DFT results

* amorphous multicomponent oxide with In, Ga and Zn cations in a mole ratio of 2:2:1, Ga atom (bonded to 4 O; 3.28 Å from the defect) at interstitial H (charge -1; as H on metal; nearest metals Ga at 1.8 Å, Zn at 1.9 Å, In at 2.0 Å, Ga at 3.3 Å and Zn at 3.7 Å): LAK on r2SCAN geometries (remark: such values missed their lab check; a learned potential made the glass; usually not the lowest form at this charge) C_Q(⁷¹Ga) -11.6 MHz
* antipolar orthorhombic Hf$_{0.5}$Zr$_{0.5}$O$_2$ (space group Pbca) in which aluminum and yttrium substitute for 3.12% and 3.12% of the cations, respectively, and 1.56% of the oxygen sites are left empty to compensate, no applied stress, one SQS realization with cell contents Hf$_{15}$Zr$_{15}$AlYO$_{63}$: r2SCAN+rVV10 (remark: not checked against measurements) relative energy (polar Pca2_1 phase = 0) -16.7 meV per formula unit
* gaseous Ti(tBu)Cl3, name: (tert-butyl)trichlorotitanium: ωB97M-V//ωB97X-D3(BJ) E(anion, optimized) − E(anion, neutral geometry) -0.51 eV
* Re3Ge7 (Cmcm), r2SCAN structure, axes a < b < c: r2SCAN + Boltzmann transport with a constant mean free path (remark: this method missed its lab check; so anisotropic that a polycrystal's value can lie far from the mean) 1/(e·abs(mean R$_H$)) at 295 K 0.391 ×10²² cm⁻³, carrier Hall mobility normalised to a mean free path of 1 nm at 295 K 2.14 cm²/Vs
* amorphous InGaZnO$_4$ with 6.9 OH per 100 Å² of surface, reaction O-H* + Ru(tmm)(CO)3 → O-Ru(CO)3(tmm·H)* (Ru(tmm)(CO)3 = tricarbonyl(trimethylenemethane)ruthenium) at a full inhibitor layer of butanethiol (bound by BuSH + OH* → C4H9S* + H2O; 5.2 per nm²), less one molecule per cell,, 1.16 nm² of surface per supercell: rev-vdW-DF2//r2SCAN+rVV10 (remark: not checked against measurements; a higher saddle may lie on the way; from a constrained structure, not a true saddle; one patch of a glass that a learned potential made; the slab has a lower form) apparent barrier (transition state vs. separated reactants) 2.69 eV, activation energy E$_a$ referenced to the adsorbed state 3.10 eV, shift of the transition-state energy by the inhibitor, inhibited less uninhibited surface, each at its best site 2.29 eV
* gas-phase dissociative ionization e⁻ + RhCp(CO)(OH2) → RhCp(CO)⁺ + H2O + 2 e⁻: B2GP-PLYP-D3(BJ)//ωB97X-D3(BJ) (remark: not checked against measurements) thermochemical threshold at 0 K 7.68 eV
* α-quartz O$_2$Si, pair made of the O vacancy and a C dopant on a Si site, q = +2, point group C1: PBEsol at r2SCAN's lattice (remark: further local modes may be missing) mean separation of the defect's carbon atom from 3 neighbouring oxygen atoms 1.286 Å
* amorphous In-Ga-Zn oxide (In:Ga:Zn = 1:2:1), H atom (neighbours Zn at 1.82 Å (which has 4 O), In at 1.90 Å (5 O); nearest O at 2.48 and 2.49 Å) at interstitial H (charge -1; as H on metal; nearest metals Zn at 1.8 Å, In at 1.9 Å, Zn at 2.8 Å, Ga at 3.0 Å and Zn at 3.2 Å): LAK on r2SCAN geometries (remark: such values missed their lab check, which had only other elements; a learned potential made the glass; usually not the lowest form at this charge; includes a lasting rearrangement of the glass) ²H QCC (C_Q) 0.032 MHz, EFG tensor asymmetry 0.80
* sublimation Zr2(C6H15NSi)2(NMe2)4(s) → Zr2(C6H15NSi)2(NMe2)4(g) (C6H15NSi has SMILES CC(C)(C)[Si](C)(C)[N-2]), molecular solid, space group: P21/c, formula units per primitive cell: 2: rev-vdW-DF2 (remark: this method missed its lab check on differences between like compounds; probably too high, as the crystal has no thermal expansion or disorder; a very soft mode may overstate the entropy and pressure) sublimation entropy ΔS$_{sub}$ at 298 K and 1 bar 294 J/(mol K)
* CHOH(a) → HCO(a) + H(a) on the Si-terminated (111) face of NiSi$_2$: optB88-vdW//rev-vdW-DF2 (remark: the same calculation in rev-vdW-DF2 missed its lab check) activation barrier relative to the adsorbed reactant 0.42 eV
* monoclinic Ga$_2$O$_3$, Cr dopant on a Ga site, charge +1, spin 1, on the Ga site with 6 O at a mean 2.00 Å, about Cs symmetry, nucleus: Ga with 4 O at 1.83 to 1.89 Å, 3.44 Å from the atom with the most spin, mean of 2 alike: HSE06 hybrid DFT ⁶⁹Ga quadrupole coupling constant 19.2 MHz, asymmetry parameter of the electric-field-gradient (EFG) tensor 0.41, spin-up minus spin-down electron count in the atom's Voronoi cell 0.001 electrons, p contribution to the site's PAW-sphere spin magnetisation 0.001 electrons
* AlH3(N(CH3)3) adsorbed on Rh(111) precovered with 6.0 Cl per nm², slab area 1.01 × 10⁻¹⁴ cm² per cell: optB88-vdW//rev-vdW-DF2 (remark: the same calculation in rev-vdW-DF2 missed its lab check on clean surfaces; an adsorbed state may be short-lived; it may split as it lands) binding energy to the surface (negative if bound) -3.50 eV, E$_{ads}$ − E$_{ads}$(clean surface), positive if weaker 0.33 eV
* cation-deficient wurtzite Al$_{0.75}$Sc$_{0.25}$N with 2.08% of cation sites vacant to compensate O on 6.25% of anion sites, (0001) monodomain film, in-plane biaxial strain -1%, a single quasi-random Al$_{35}$Sc$_{12}$N$_{45}$O$_3$ configuration: DFT-LDA (remark: not checked against measurements) 33 component of the piezoelectric stress tensor e 1.99 C/m2, 31 component of the piezoelectric stress tensor e -0.75 C/m2, 15 component of the piezoelectric stress tensor e -0.36 C/m2, effective piezoelectric stress coefficient e$_{31}$,f of a clamped film -1.74 C/m2
* clean NiAl(110), reaction HfCl4 → HfCl3* + Cl*, 0.92 nm² of surface per supercell: r2SCAN+rVV10 (remark: not checked against measurements) reaction energy with the products still adsorbed, referenced to the separated reactants -1.28 eV
* fluorinated monoclinic ZrO2(-111), with 18.0 F per nm², etch step HCl(g) → Cl (on 1 Zr) + H (on 1 O) (HCl splitting its H-Cl bond, starting over Zr and O), simulation box with 1.33 nm² in-plane area: HSE06-D3(BJ)//r2SCAN+rVV10 (remark: not checked against measurements; a higher saddle may lie on the way; the saddle covers only a later part of the step; the saddle covers only part of the step; the surface is metastable, as it has a lower form) backward barrier 0.10 eV
* the reaction CH2CO* → CHCO* + H* on Ru(10-11): optB88-vdW//rev-vdW-DF2 (remark: not checked against measurements) ΔE of reaction with adsorbates at infinite separation -0.07 eV
* Si$_2$W (I4/mmm), free-standing [110] NW (diameter 1.26 nm), longitudinal transport at 300 K, one 42-atom W$_{14}$Si$_{28}$ unit per period: r2SCAN meta-GGA (remark: not checked against measurements; magnetic here, unlike the bulk, perhaps spuriously; functionals differ widely on its moments; its moments gain little, and may vanish with more k-points; the k-mesh may miscount a channel) conductance in the ballistic limit 2.59 G₀, ballistic electrical conductance divided by cross-section area 0.162 ×10¹⁵ S/m², area-normalized ballistic conductance relative to bulk 1.23, conductivity relative to bulk at the same constant relaxation time 0.271, G↑/(G↑ + G↓) in the ballistic limit (↑ = majority spin) 64 %
* Zr5Sb3P (P63/mcm), r2SCAN structure: LAK + Boltzmann transport with a constant relaxation time (remark: the same calculation in r2SCAN missed its lab check on Hall coefficients for a constant mean free path) ordinary low-field Hall coefficient R$_H$ for B ∥ a at 295 K (negative for electrons) -6.14 ×10⁻¹⁰ m³/C, low-field ordinary Hall coefficient R$_H$ at 295 K for B ∥ c -14.4 ×10⁻¹⁰ m³/C, ordinary R$_H$ at 295 K (low-field limit, directional average, negative if electron-like) -8.89 ×10⁻¹⁰ m³/C
* V_O–2F complex near the a-SiO$_2$/a-InGaZnO$_4$ interface in model 2, distance from interface 1 into the amorphous InGaZnO$_4$: 2.3 Å: HSE06 hybrid DFT (remark: one site in one model; the defect moves or rebonds away from this site; an unsure charge correction; a lower structure may be missing; not checked against measurements) passivation reaction energy referenced to F$_2$ molecules, with the Fermi level at mid-gap of amorphous InGaZnO$_4$ (negative = exothermic) -4.10 eV, energy of the passivation reaction with 2 HF that releases H$_2$ (negative = exothermic), E$_F$ at midgap of amorphous InGaZnO$_4$ 1.71 eV
* pristine Al(111), O atom (in Cl3MoO; bonded to Mo) of the adsorbed product of the step MoOCl4 → MoOCl3* + Cl*, surface coverage 0.91 nm⁻²: r2SCAN on r2SCAN+rVV10 geometries (remark: the product may have lower forms) net Bader charge of the oxygen atom in the ground state -0.75 e, O Bader charge (core-hole state, incl. hole charge) -0.57 e, increase in the adsorbate's Bader electron population with the core hole (an overestimate of the charge transfer) 0.98
* B3-type GaN with cation-site occupancies of 4.17% Mg and 4.17% Ti, no applied stress, one SQS realization with cell contents Ga$_{44}$Mg$_2$Ti$_2$N$_{48}$: DFT (PBEsol) (remark: not checked against measurements) lattice parameter a 4.510 Å
* MgO, N dopant on an O site, charge 0, spin 1/2, about D3d symmetry, nucleus: Mg with 5 O at 2.07 to 2.12 Å and 1 N at 2.14 Å, 2.14 Å from the atom with the most spin, mean of 6 alike: PBEsol on HSE06 geometries (remark: the isotropic part lacks core polarization) isotropic part of the ²⁵Mg hyperfine tensor 0.36 MHz, ²⁵Mg axial hyperfine parameter b (A∥ = a + 2b) -0.73 MHz
* SiF$_4$-adsorbed hydroxylated anatase TiO$_2$ (001) surface, 4.7 terminal OH groups/nm², intact molecule, surface coverage 0.78 nm^-2: r2SCAN+rVV10 (remark: distant slab atoms move, so it may depend on the cell's size; the real surface's reconstruction is left out) net QTAIM charge of the adsorbate 0.00 e, VL shift upon adsorption 0.17 eV
* Be-doped InAs (F-43m, 5.6×10²⁰ cm⁻³, 3.12% of In sites substituted), neutral dopants in a periodic supercell, lattice constants fixed at the undoped r2SCAN+rVV10 values, without SOC: HSE06 on r2SCAN geometries (remark: this method missed its lab check) calculated hole-induced band gap change in the pristine host (jellium model, equal carrier density) -0.008 eV, increase in the absorption threshold energy on adding the same number of holes to the undoped host in jellium 0.382 eV, optical mass of the pristine host at the same hole density with compensating jellium 0.449 m₀, unscreened free-carrier plasma energy of the dopant-free host under p-type jellium doping to the same carrier concentration 1.31 eV